{"formula": "Co6Li2CdSi3", "sg": "Cmmm", "xc": "EV93", "computed band gap [eV]": 0.0}
{"formula": "Sn2SeTe", "case": "sheet, +1% biaxial strain in its plane", "xc": "HSE12s", "computed smallest direct gap [eV]": 1.296, "hole mass (harmonic mean over directions) [m_e]": 0.228}
{"formula": "C1b NiMnSb", "case": "(001) biaxial strain, ε∥ = +2.25%, ε⊥ = 0", "measured": "unstrained NiMnSb (half-Heusler, F-43m): ordered moment 3.85 μB (for Mn, spin moment only, XMCD sum rules)", "xc": "r²SCAN", "density of states within about 0.2 eV of the Fermi level [states/eV per atom]": 0.295, "mean Fermi velocity [10⁵ m/s]": 7.635, "spin polarisation near the Fermi level [%]": 54.08, "largest spin moment on one atom [μB]": 3.960}
{"formula": "Al5GaP5As", "sg": "Pmm2", "case": "strained +2.25% in shear between [001] and [010]", "xc": "SCAN+rVV10", "electron effective mass [m_e]": 0.32}